When AlAu₂Mn (Fm-3m) is calculated with PBEsol, the V/N is 15.7 Å3/atom.